First-principles data

With r2SCAN, we obtain for SrPbAlTaO6 (F-43m) a bulk modulus of 190 GPa. With r2SCAN, we obtain for rhombohedral titanium gold nitride (Ti₄Au₆N₃) (R3̄m) a bulk modulus of 183 GPa. Calculations on rhombohedral platinum hafnium nitride (Pt₂Hf₈N₇) (R3̄m) with r2SCAN yield a bulk modulus of 242 GPa. Calculations on Fe4Co3 (R-3m) with r2SCAN yield a bulk modulus of 198 GPa. Calculations on rhombohedral barium lanthanum bismuth antimonide (Ba₂La₂Bi₂Sb) (R3̄m) with r²SCAN+rVV10 yield a bulk modulus of 21 GPa. With r²SCAN+rVV10, we obtain for tetragonal NdTeF (P4/nmm) a bulk modulus of 80 GPa. With PBEsol, we obtain for tetragonal Sc₂Pt₂In intermetallic (P4₂/mnm) a bulk modulus of 128 GPa. With r2SCAN, we obtain for triclinic magnesium molybdenum sulfide (MgMo₃S₄) (P1) a bulk modulus of 81 GPa. Calculations on hexagonal NiCu₄Al intermetallic (P6̄) with r2SCAN yield a bulk modulus of 166 GPa. Calculations on tetragonal zirconium oxide (Zr₂O₃) (P4̄m2) with r2SCAN yield a bulk modulus of 247 GPa. Calculations on cubic RbSrBO₃ (P2₁3) with r2SCAN yield a bulk modulus of 35 GPa. Calculations on rhombohedral molybdenum nickel silicide (Mo₃NiSi₄) (R3) with r2SCAN yield a bulk modulus of 209 GPa.